titanite-type CaGe2O5 (C2/c), K substituting for Ca, 1 in 4
functional: DFT-HSE06
calculated maximum gap around the Fermi energy: 2.186 eV
calculated gap between the highest occupied and lowest unoccupied levels: 2.186 eV
total spin moment ms of the cell: 1 μ_B
largest local magnetic moment (spin contribution): 0.799 μ_B

tetragonal V2AuCuAg4Te8 (I-4m2)
functional: DFT-PBEsol
strong-absorption onset (α = 10 μm⁻¹): 1.172 eV
reflectivity at 589 nm: 36.43 %
real refractive index (589 nm): 2.672
imaginary refractive index (589 nm): 1.825
real refractive index (193 nm): 1.977
imaginary refractive index (193 nm): 2.050